First-principles data

According to r2SCAN, LiTiGa6 (P4/mmm) has a magnetic moment of 0.00 μB/atom.